Simulation summary

r2SCAN predicts that ZrNbP(001) surface (space group Pnma) (Zr termination above P) has a work function of 3.93 eV. r2SCAN gives the (001) surface of Sr2Au3InGe4 (space group P-4m2) (ending in half a plane of AuIn over Ge) a work function of 4.25 eV. r2SCAN predicts that the (010) surface of Tb2Rh3Sn5 (space group Cmc21) (ending in Rh over Sn and Sn) has a surface relaxation Δz of the outer Rh atoms (relative to the slab center, outward positive) of -0.22 Å. HSE06 predicts that a pair made of B at the Si position and a C-on-Si antisite defect in 4H-silicon carbide has a total magnetization for charge state q = +1 of 0 μ_B, a total magnetization for charge state q = 0 of 1 μ_B and a total magnetization for charge state q = -1 of 0 μ_B.